1. Cr2GaSe4 (space group Fd-3m), neutral argon in an interstitial position (Ar(i)), 28-atom supercell, referenced to the pure elements: HSE06 hybrid DFT (remark: doubtful: it includes the strain energy of another functional's geometry) defect formation enthalpy ΔHf 3.22 eV
2. AgCu2Al (space group P4mm), neutral Cu vacancy (9-fold site), 32-atom cell, from the pure elements: BEEF-vdW (remark: doubtful: it includes the strain energy of another functional's geometry) defect formation enthalpy ΔHf 0.43 eV
3. CaLa3Pt2 (space group Pmc21), neutral La vacancy (site 1 of 3), 24-atom cell, from the pure elements: DFT (PBEsol) defect formation enthalpy ΔHf 1.47 eV
4. tetragonal rubidium hexaiodopalladate(IV) (space group I4/m), neutral I antisite on the Pd site, 36-atom cell, from the pure elements: r2SCAN meta-GGA (remark: doubtful) defect formation enthalpy ΔHf 1.98 eV
5. BeCrLa3S7 (space group P63), neutral oxygen in an interstitial position (O(i)), 24-atom supercell, referenced to the pure elements: HSE06 hybrid DFT (remark: not the ground state) defect formation enthalpy ΔHf -0.86 eV
6. C3Nb2Ta3Ti (space group P3m1), neutral missing tantalum atom (v(Ta)) (site 1 of 3), 36-atom supercell, referenced to the pure elements: r2SCAN meta-GGA defect formation enthalpy ΔHf 6.03 eV
7. Ni3PdTi8 (space group P4/mmm), neutral missing nickel atom (v(Ni)) (site 2 of 2), 48-atom supercell, referenced to the pure elements: r2SCAN meta-GGA defect formation enthalpy ΔHf 1.76 eV
8. CaCu4Si3 (space group P4/mmm), neutral missing copper atom (v(Cu)), 32-atom supercell, referenced to the pure elements: PET-OMat-S (machine-learned potential) defect formation enthalpy ΔHf 1.23 eV
9. TiPtS3Se (space group Cm), neutral Ti vacancy, 36-atom cell, from the pure elements: rVV10 defect formation enthalpy ΔHf 5.51 eV
10. MoNb2Ru (space group Fm-3m), neutral nitrogen in an interstitial position (N(i)), 32-atom supercell, referenced to the pure elements: DFT (PBEsol) defect formation enthalpy ΔHf -0.49 eV
11. La5Mg6Sr (space group C2/m), neutral missing lanthanum atom (v(La)) (site 2 of 3), 24-atom supercell, referenced to the pure elements: PET-OMAD-S (machine-learned potential) defect formation enthalpy ΔHf 1.34 eV
12. Al4GaIn3N8 (space group P3m1), neutral lithium in an interstitial position (Li(i)), 48-atom supercell, referenced to the pure elements: r2SCAN meta-GGA defect formation enthalpy ΔHf 1.78 eV
13. C5Ta2Ti2W (space group R-3m), neutral missing tantalum atom (v(Ta)), 40-atom supercell, referenced to the pure elements: rMS-RPBEl (remark: doubtful: it includes the strain energy of another functional's geometry) defect formation enthalpy ΔHf 4.97 eV
14. La3STe2 (space group P-3m1), neutral lanthanum interstitial (La(i)), 24-atom supercell, referenced to the pure elements: N12 (remark: doubtful: it includes the strain energy of another functional's geometry) defect formation enthalpy ΔHf 3.16 eV
15. AlCu4GaScTi (space group P4/mmm), neutral gallium antisite on the aluminum site (Ga(Al)), 32-atom supercell, referenced to the pure elements: DFT-LDA (remark: doubtful: it includes the strain energy of another functional's geometry) defect formation enthalpy ΔHf 0.23 eV
16. Ga2Te5 (space group C2/m), neutral Ga vacancy, 35-atom cell, Te-rich: DFT-LDA (remark: doubtful: it includes the strain energy of another functional's geometry) defect formation enthalpy ΔHf 1.68 eV
17. CoSe2Zr6 (space group P31m), neutral missing selenium atom (v(Se)), 27-atom supercell, referenced to the pure elements: MACE-MPA-0 (machine-learned potential) defect formation enthalpy ΔHf 3.90 eV
18. AlIn6N8Sc (space group C2/m), neutral missing indium atom (v(In)) (site 2 of 3), 32-atom supercell, referenced to the pure elements: HSE06 hybrid DFT (remark: doubtful: it includes the strain energy of another functional's geometry) defect formation enthalpy ΔHf 5.23 eV
19. CMn2Zn (space group P63/mmc), neutral manganese antisite on the zinc site (Mn(Zn)), 32-atom supercell, referenced to the pure elements: DFT (PBEsol) defect formation enthalpy ΔHf 1.22 eV
20. Fe3Ir (space group Fm-3m), neutral missing iridium atom (v(Ir)), Ir-rich limit, 32-atom supercell: DFT (PBEsol) defect formation enthalpy ΔHf 2.15 eV
21. ZrTa2Al4 (space group I4/mmm), neutral Zr-on-Al antisite, 28-atom cell, from the pure elements: BLYP (remark: doubtful: it includes the strain energy of another functional's geometry) defect formation enthalpy ΔHf 1.96 eV
22. V6Ge2P (space group P31m), neutral Ge-on-V antisite (13-fold site), 27-atom cell, from the pure elements: r2SCAN meta-GGA defect formation enthalpy ΔHf 2.24 eV
23. AlAs2Ga3N2 (space group Pm), neutral lithium in an interstitial position (Li(i)), 32-atom supercell, referenced to the pure elements: r²SCAN+D3(BJ)-ATM (remark: doubtful: it includes the strain energy of another functional's geometry) defect formation enthalpy ΔHf -0.84 eV
24. Al2Au3NiZr2 (space group P3m1), neutral aluminum antisite on the nickel site (Al(Ni)), 32-atom supercell, referenced to the pure elements: r²SCAN-L (remark: doubtful: it includes the strain energy of another functional's geometry) defect formation enthalpy ΔHf 0.83 eV